Computed values

Q: What does DFT-PBEsol give for a (110) film of Hf2Au3 (about 7 Å thick, with Cu for the outermost Au)?
A: The electron work function is 4.22 eV.

Q: What does DFT-r2SCAN give for the (001) surface of PdAgO2 (P2/m) (14.0 Å film)?
A: The electron work function is 5.51 eV.

Task: estimate the DFT-HSE06 result for a (1 0 0)-oriented surface of Ca2LaIr (Pnma, No. 62) (7.5-Å-thick slab).
Answer: electron work function 2.60 eV

Task: estimate the optB88-vdW result for a (1 1 0)-oriented surface of V2NbTa2C5 (I4/mmm, No. 139) (6.5-Å-thick slab).
Answer: electron work function 3.79 eV

Q: What does DFT-HSE06 give for a (0 0 1)-oriented surface of HfCoAl2 (Cmcm, No. 63) (9.9-Å-thick slab)?
A: The electron work function is 3.86 eV.

Q: What does DFT-PBEsol give for a (1 1 0)-oriented surface of SrMg4 (I4/m, No. 87) (20.3-Å-thick slab)?
A: The electron work function is 3.72 eV.

Task: estimate the rev-vdW-DF2 result for the (110) surface of Ir4CuAl5 (P4/mmm) (8.4 Å film).
Answer: electron work function 5.30 eV

Task: estimate the DFT-PBEsol result for the (100) surface of Pd8SbSe2 (C2/m) (20.9 Å film).
Answer: electron work function 4.78 eV

Task: estimate the r²SCAN+rVV10 result for a 2D sheet of Pt2Se3Te (P2/m, No. 10) (2-layer-thick film).
Answer: electron work function 5.02 eV

Q: What does DFT (LDA) give for a (1 1 0)-oriented surface of TiRu2Al (P4/mmm, No. 123) (6.4-Å-thick slab)?
A: The electron work function is 4.90 eV.

Q: What does DFT-r2SCAN give for a (1 1 0)-oriented surface of TiAuAl (F-43m, No. 216) (8.5-Å-thick slab)?
A: The electron work function is 4.13 eV.

Task: estimate the optB88-vdW result for a (0 1 0)-oriented surface of Sr2ZnGeN (P21/m, No. 11) (5.6-Å-thick slab).
Answer: electron work function 2.80 eV

Task: estimate the DFT-r2SCAN result for the (10-10) surface of Ti3TaSn2 (P-3m1) (12.1 Å film).
Answer: electron work function 4.23 eV

Q: What does r²SCAN+D3(BJ) give for the (010) surface of Sr2CaAu (Pnma) (10.3 Å film)?
A: The electron work function is 2.57 eV.

Task: estimate the rSCAN result for the point defect Bi_{Se} (next to 3 Ga) in a sheet of GaAlSe2 (doped with 25% bismuth) (remark: doubtful).
Answer: electron work function 5.17 eV

Q: What does HISS give for a (10-10)-oriented surface of Pd2NiAu (R-3m, No. 166) (7.9-Å-thick slab)?
A: The electron work function is 4.83 eV.

Q: What does HSEsol give for a (10-10)-oriented surface of MnFeSi (P-62m, No. 189) (5.5-Å-thick slab)?
A: The electron work function is 4.35 eV.

Q: What does mTASK give for the (001) surface of SrMg2Ag (Cmcm) (12.6 Å film)?
A: The electron work function is 2.94 eV.

In the lab, GeTe (R3m) shows a work function of 4.8 eV (2e+20 carriers per cm³, p-type, from Al-Al2O3-GeTe junction, tunnelling).
Task: estimate the DFT (LDA) result for a 2D sheet of GeTe (R-3m, No. 166) (4-layer-thick film) (remark: doubtful).
Answer: electron work function 4.38 eV

Q: What does MS-PBEl give for the (311) surface of L12 TaIr3 (Pm-3m) (3.5 Å film)?
A: The electron work function is 4.62 eV.

Q: What does r²SCAN+D3(BJ) give for a (0 1 0)-oriented surface of orthorhombic Cu2GeSe3 (11.7-Å-thick slab)?
A: The electron work function is 4.77 eV.

Q: What does optB88-vdW give for a (10-10)-oriented surface of Rh2Pt7 (P-31m, No. 162) (16.5-Å-thick slab)?
A: The electron work function is 5.32 eV.

Q: What does DFT-r2SCAN give for a (1 1 0)-oriented surface of Sc4Rh5In (P4/mmm, No. 123) (9.1-Å-thick slab)?
A: The electron work function is 4.14 eV.

Task: estimate the DFT-r2SCAN result for a (0 0 1)-oriented surface of Pt5B2 (C2/c, No. 15) (11.4-Å-thick slab).
Answer: electron work function 5.56 eV